Calculated properties

Calculations on Sc4Pd2AgIn (C2/m) with LDA (VWN) yield a density of states within about 0.4 eV of the Fermi level of 0.834 states/eV per atom.